Computed values

Calculations on the point defect Rh_Cu⁰ in Rh₃Cu (P6̄m2) (periodic cell with 36 atoms) with HSE06 yield a N(E) within ~0.4 eV of EF of 1.058 states/eV per atom. Calculations on a (010)-oriented surface of Pb₄SnSe₂Te₃ (Cm) (film thickness 8.9 Å) with HSEsol yield a computed lowest direct bandgap of 1.469 eV.